Computed values

Al₃TlTe₅ [Cmcm, #63] by r2SCAN+rVV10 => mass per unit volume 5.24 g/cm^3, decomposition energy (negative if stable) 44 meV atom⁻¹, cohesive energy per atom 3.39 eV atom⁻¹
β-CoCsO₂ by r2SCAN+rVV10 => mass per unit volume 5.05 g/cm^3, decomposition energy (negative if stable) -1 meV atom⁻¹, cohesive energy per atom 4.36 eV atom⁻¹
Co₄Pr₂Ra₆O₁₅ [Cc, #9] by DFT-r2SCAN => mass per unit volume 7.80 g/cm^3, decomposition energy (negative if stable) -12 meV atom⁻¹
InAl3Te6 [Cm] by DFT-r2SCAN => mass per unit volume 4.15 g/cm^3, cohesive energy per atom 3.19 eV atom⁻¹